Simulation summary

compound & system & method & remark & result \\
\hline
zircon-type HfSiO$_{4}$ & hydrogen–aluminum complex ($\mathrm{H_{i}}$–$\mathrm{Al_{Si}}$), charge 0, atom: O with 1 H at 0.99 Å, 1 Al at 1.80 Å and 2 Hf at 2.20 to 2.40 Å, 1.0 Å from the defect & r2SCAN ΔSCF & such values missed their lab check & O 1s core-level shift (CLS) referenced to the ideal bulk crystal 1.73 eV; O 1s initial-state CLS vs. defect-free bulk 1.28 eV; final-state relaxation contribution to the O 1s BE shift from the perfect-lattice value 0.45 eV \\
hydroxyl-covered anatase TiO$_{2}$(001) with a terminal OH density of 4.7 × 10¹⁴ cm⁻² & O atom (bonded to Mo) of intact adsorbed MoO2Cl2, θ = 0.78 nm⁻² & PBEsol ΔSCF on r2SCAN+rVV10 geometries & not checked against measurements; the real surface's full reconstruction is left out & O 1s binding energy shift relative to O bonded to Mo in gas-phase MoO$_{2}$Cl$_{2}$ -1.36 eV \\